PBEsol run on CaPb2Te3 [I4/mmm] finished: V/N = 32.8 A^3/atom
PET-MAD-S 1.6 (machine-learned potential) run on MgB2GeO6 [R-3, rhombohedral], at 4 gigapascals finished: V/N = 8.5 A^3/atom
r²SCAN run on CoAu2Sn4 [C2/m, monoclinic] finished: V/N = 21.6 A^3/atom
MS2 run on Ga2Al2As3Sb [R3m, rhombohedral] finished: V/N = 24.3 A^3/atom